Calculated properties

## Nb on W's site beside N on S's site in free-standing monolayer 2H-WS2
DFT-HSE06 results
remark: not checked against measurements
E_b (> 0 is attractive) for neutral defects: 0.36 eV

## Cr_Mo+V_Te defect complex in free-standing 2H-MoTe2 single layer
r²SCAN+rVV10 results
remark: not checked against measurements
E_b (> 0 is attractive) for neutral defects: 0.58 eV

## Co on Mo's site beside a vacancy of S in free-standing monolayer 2H-MoS2
r²SCAN+rVV10 results
remark: not checked against measurements
E_b (> 0 is attractive) for neutral defects: 1.92 eV

## O on Se's site beside O on Se's site in the same plane in free-standing monolayer 2H-WSe2
r²SCAN+rVV10 results
remark: not checked against measurements
E_b (> 0 is attractive) for neutral defects: -0.06 eV